Calculated properties

Calculations on a bilayer of GaSe-type Ga2SSe (S-Ga-Ga-Se from the bottom) on PtSe2 sliding from AbC AccA to AbC BaaB stacking (site order bottom to top, uppercase = anion, coherently strained layers) with r2SCAN+rVV10 (remark: not checked against measurements; the shear stress is rough) yield a peak interlayer shear stress (out of AbC BaaB stacking) of 374 MPa.
With optB86b-vdW, we obtain for a parallel-aligned BN homobilayer undergoing in-plane interlayer translation from Ab Bc to Ab Ca registry (strain: -4% biaxial, stacking order: bottom → top, anions: uppercase) (remark: not checked against measurements) an ideal interlayer shear strength of 262 MPa.
With rev-vdW-DF2, we obtain for bilayer HfS2 in antiparallel alignment as it slides from the AbC AcB to the AbC BaC configuration (strain: -2% biaxial, stacking order: bottom → top, anions: uppercase) (remark: not checked against measurements) an ideal interlayer shear strength of 253 MPa.
With DFT-LDA, we obtain for a bilayer of ZrSSe (Se-Zr-S from the bottom) on SnSe2 sliding from AbC AbC to AbC BcA stacking (sites lettered from the bottom, anions in capitals, strained to a common lattice) (remark: not checked against measurements) a peak shear stress τ_max, sliding from the AbC AbC stacking of 527 MPa.
With optB86b-vdW, we obtain for SnS2 on HfS2 (antiparallel heterobilayer, AbC AcB → AbC BaC sliding) (site order bottom to top, uppercase = anion, coherently strained layers) (remark: not checked against measurements) a peak interlayer shear stress out of AbC AcB stacking of 371 MPa.
With DFT-LDA, we obtain for a bilayer of GaSe-type In2SeTe (Se-In-In-Te from the bottom) sliding from AbbA BaaB to AbbA CbbC stacking (stacking notation starts at the bottom, capitals mark anions) (remark: not checked against measurements) a peak interlayer shear stress (out of AbbA CbbC stacking) of 478 MPa.
With DFT-LDA, we obtain for a HfSSe (S-Hf-Se from the bottom) on ZrS2 bilayer as its top layer slides from the AbC AcB into the AbC BaC stacking (site order bottom to top, uppercase = anion, coherently strained layers) (remark: not checked against measurements) a peak interlayer shear stress out of AbC AcB stacking of 238 MPa.
With DFT-LDA, we obtain for an antiparallel bilayer of CdI2-type ZnBr2 on SnSe2 sliding from AbC AcB to AbC BaC stacking (site order bottom to top, uppercase = anion, coherently strained layers) (remark: not checked against measurements) a peak interlayer shear stress out of AbC AcB stacking of 291 MPa.